* Ge dangling bond with two Ge back bonds and one O back bond near the Ge(001)/Al₂O₃ interface after F addition, 0.2 Å into the Ge from interface 2, the lower (001) face of Ge against Al2O3: HISS (remark: one site in one model; the site was built around H, so may be tight; a lower structure may be missing; not checked against measurements) E_b(F) at constant q = 0 (vs. free F atom, E_b > 0 means bound) 4.31 eV, binding energy E_b with respect to a free F atom (E_F at the Ge VBM, E_b > 0 if bound) 3.81 eV, dissociation energy to release a free F atom with the Fermi level at midgap of Ge (positive if bound) 4.27 eV, energy gained on binding a free fluorine atom when the Fermi level lies at the conduction band minimum of germanium 3.81 eV
* the aqueous equilibrium [Cu(H2O)4]⁺ + C3H6NO2⁻ ⇌ [Cu(C3H6NO2)(H2O)] + 3 H2O, ligand, in any protonation state: L-alaninate: r²SCAN-D4/SMD//B3LYP-D4 with 12 explicit outer waters (remark: the same calculation in ωB97M-V/SMD missed its lab check; the method's mean absolute error on like measurements is 1.9 log units) log stability constant (log₁₀ K) at 25 °C 7.5
* polar orthorhombic (Pca21) Hf₀.₅Zr₀.₅O₂ with Si on 6.25% of the cation sites, (111) film at 0% biaxial strain, one quasi-random Hf15Zr15Si2O64 cell: PBEsol (remark: not checked against measurements) average low-frequency dielectric constant at constant strain 25.9, out-of-plane static dielectric constant at fixed strain 26.6, mean electronic dielectric constant 5.20, ε_a at fixed strain (static, long axis) 19.8, clamped static relative permittivity along b 28.7, clamped static relative permittivity along the polar axis c 29.0
* reaction Al(C2H5)2(acac)* → Al(C2H5)(acac)* + C2H5* on Al-terminated θ-CuAl2(001), acac: acetylacetonate: RPBE//rev-vdW-DF2 (remark: this method puts whole depositions too far uphill) energy change of the surface reaction, each species adsorbed on its own -0.41 eV
* InGaZnO₄ (amorphous, low density, 5.24 g/cm³), O atom (neighbours Zn at 1.92 Å (which has 4 O), Zn at 1.99 Å (4 O), In at 2.03 Å (4 O), Zn at 2.32 Å (4 O); 3.57 Å from the defect) at an O vacancy holding one H (charge 0; as H on metal; the missing O was bonded to 2 In and 2 Zn; nearest metals In at 1.8 Å, In at 2.2 Å, Zn at 2.3 Å, Zn at 2.5 Å and Ga at 4.0 Å): HSE06 on r²SCAN geometries (remark: a learned potential made the glass; this form is never the stable one in HSE06) s-projected atomic spin population (PAW sphere) 0.006 electrons, on-site p spin magnetisation within the PAW radius 0.049 electrons
* SiF₂N(CH₃)₂/NbSi₂(101̄2) (Si-terminated): rev-vdW-DF2 (remark: this method missed its lab check) formation energy against CH₄(g), NH₃(g), SiH₄(g), HF(g) and H₂(g) -2.70 eV
* InP (F4̄3m, no. 216), Ge_P at the P core of the 30° Shockley partial dislocation, Burgers vector 1/6⟨112⟩, line along ⟨110⟩, glide plane (111), core structure: glide set, with its core atoms paired along the line, one defect per 16.7 Å of line: r2SCAN (remark: not checked against measurements) Fermi level above the bulk VBM at which the defect in the bulk changes between charge states 0 and -1 0.12 eV
* H-terminated Si(001)-(2×1), reaction BCl3(g) + H* → BCl2* + HCl(g) (exchange with a surface group; the two bonds swap partners) at a surface Si atom, 2.36 nm² cell: RPBE//r²SCAN+rVV10 (remark: not checked against measurements) transition-state energy relative to the adsorbed state 1.75 eV, TS energy vs. separated reactants 1.95 eV, reverse activation energy from the adsorbed products 0.93 eV, overall energy barrier including desorption (largest rise from any state to a later one) 1.95 eV